With PW91, we obtain for layered hexagonal scandium nitride a lowest optical phonon at the zone centre (negative if imaginary) of 220.3 cm⁻¹. Experiment gives ZnS (P63mc) a band gap of 3.85 eV (4H). With DFT (PBEsol), we obtain for 4H-zinc sulfide a calculated smallest direct gap of 2.122 eV. Calculations on TiRu2Al (space group #123) (+1% axial strain in the [001] direction) with DFT (PBEsol) yield a density of states within about 0.2 eV of the Fermi level of 0.622 states/eV per atom, a mean Fermi velocity of 3.886 10⁵ m/s, an energy relative to the unstrained cell of 1.275 meV/atom and a uniaxial stress, positive in tension of 3.079 GPa. Calculations on SnGeS2 (space group P4mm) with DFT (LDA) (remark: doubtful: the gap is so narrow that the bands may be crossed or inverted) yield a calculated band gap of 0.06 eV. With DFT (PBE), we obtain for NaMnAs (space group #129) (remark: doubtful: the gap is so narrow that the bands may be inverted) a hole mass (harmonic mean over directions) of 0.380 m_e. With DFT (r2SCAN), we obtain for Al6Sb5As (space group #6) a calculated band gap of 1.08 eV. With DFT (PBE), we obtain for Ti3MoN2 (space group #20) a formation energy of -1.08 eV/atom. Calculations on CsKPtF6 (space group #216) (+1% axial strain in the [111] direction) with DFT (PBE) yield a volume of 20.5 Å³/atom. With PBE+D3(BJ), we obtain for Sb2SSeI2 (space group #31) a volume of 29.8 Å³/atom. Calculations on Ca3Ga (space group #225) with DFT (LDA) yield a formation energy of -0.13 eV/atom. Calculations on wurtzite magnesium oxide (in the unit cell of ZnO) with DFT (r2SCAN) yield a mean electron effective mass of 0.36 m_e. Calculations on a free-standing 2D crystal of Al6Se5S (+0.5% equibiaxial in-plane strain) with HSEsol yield an ionization energy of 6.50 eV. Calculations on Co3NiCu3Zn (space group #187) (at a pressure of 8 GPa) with DFT (r2SCAN) yield a density of states within about 0.2 eV of the Fermi level of 0.633 states/eV per atom, a spin polarisation near the Fermi level of -49.90 % and a largest spin moment on one atom of 1.750 μB. With DFT (PBEsol), we obtain for Tl2AuCuO2 (space group #12) a hole mass (harmonic mean over directions) of 0.988 m_e, a shear modulus (Hill average) of 4.21 GPa, a Young's modulus (Hill average) of 11.84 GPa, a Poisson's ratio (Hill average) of 0.405 and a longitudinal speed of sound in a polycrystal of 1.701 km/s. Calculations on Fe2OS (space group P-6m2) (at 10 GPa) with DFT (PBEsol) yield a volume of 9.7 Å³/atom. With r2SCAN+rVV10, we obtain for NiFe (space group P-6m2) a formation energy of 0.01 eV/atom.